First-principles data

Compound, Symmetry, Case, Functional, Remark, Result
reaction CH₄(g) + e⁻ → CH₃⁺(g) + H⁻(g) + e⁻, -, -, PBE0-D3(BJ)//ωB97X-D3(BJ), not checked against measurements, thermochemical threshold energy at 0 K 13.73 eV
non-crystalline Ga-Zn oxide of metal composition Ga:Zn = 1:5, -, "Ga atom (neighbours O at 1.82, 1.82 and 1.83 Å; nearest metal Ga at 2.90 Å; 1.79 Å from the defect) at an O vacancy (charge +1; the missing O was bonded to 2 Ga and 1 Zn; nearest metals Ga at 1.8 Å, Ga at 2.0 Å, Zn at 2.6 Å, Zn at 3.0 Å and Zn at 3.4 Å)", HSE06 on r²SCAN geometries, a learned potential made the glass; this form is never the stable one in HSE06, net s spin on the atom (in its PAW sphere) 0.031 electrons; net p spin on the atom (in its PAW sphere) 0.065 electrons; net d spin on the atom (in its PAW sphere) 0.017 electrons
"H2S adsorbed on Si(100)-(2×1), with one NH2 and one H on each dimer, and every NH2 on the same side of the row", -, "coverage 0.85 per nm², intact", RPA@PBEsol//r²SCAN+rVV10, not checked against measurements, adsorption energy (negative if bound) -0.22 eV
CH₃CH* → CH₃C* + H* on Al/Ir-terminated IrAl(110), -, -, harmonic transition-state theory on RPBE//rev-vdW-DF2, -, "log10 of the forward rate constant in s⁻¹ (200 °C) 7.0; log10 of the forward rate constant in s⁻¹ (300 °C) 8.1; log10 of the forward rate constant in s⁻¹ (400 °C) 8.8; log10 of the backward rate constant in s⁻¹ (300 °C, per site at unit coverages) 1.2"
Hf4Al3, P6/mmm, -, r²SCAN + Boltzmann transport with electron-phonon scattering, this method missed its lab check on Hall coefficients for a constant mean free path; so anisotropic that a polycrystal's value can lie far from the mean, ordinary weak-field Hall coefficient at 295 K (negative if electron-like) (field along a) 3.08 ×10⁻¹⁰ m³/C; ordinary weak-field Hall coefficient at 295 K (negative if electron-like) (field along c) -12.9 ×10⁻¹⁰ m³/C; ordinary weak-field Hall coefficient at 295 K (negative if electron-like) (averaged over directions) -2.24 ×10⁻¹⁰ m³/C; phonon-limited Hall mobility at 295 K (from the means over directions) 11 cm²/(V s)
Os on Pt(100) in pseudomorphic registry, -, -, rev-vdW-DF2, the same calculation in r2SCAN+rVV10 missed its lab check on wetting, "energy per atom to add monolayer 1 from the unstrained bulk metal (negative if it wets) 1.24 eV; energy per atom to add monolayer 2 from the unstrained bulk metal -0.26 eV; energy per atom to add monolayer 3 from the unstrained bulk metal 0.45 eV; change in surface energy from the first monolayer, against the bulk metal 2.53 J/m²; binding energy per atom of the first monolayer against free atoms (positive if bound) 7.48 eV; energy per atom to bury the first monolayer under the substrate's top layer -1.11 eV"
gas-phase reaction RhCp(CO)2 → RhCp(CO) + CO, -, -, r²SCAN-D4//PBE0-D3(BJ), not checked against measurements; the program warned about an electronic state; a ground state's spin is unsure, bond dissociation enthalpy at 298 K 252.9 kJ/mol
"SiO₂ (amorphous, dried, strained and exposed Si, free OH: 1.4/nm²)", -, "O atom (bonded to Ru, and to Si of the surface) of intact adsorbed RuO4, coverage 0.69 × 10¹⁴ cm⁻²", PBEsol ΔSCF on r²SCAN+rVV10 geometries, "not checked against measurements; one small patch, and a learned potential made the glass; the surface is metastable, as it has a lower form; less sure, as electrons probably drifted into a level that the hole pulls down", core-level O 1s binding-energy shift (relative to O bonded to Ru in gaseous RuO4) -0.88 eV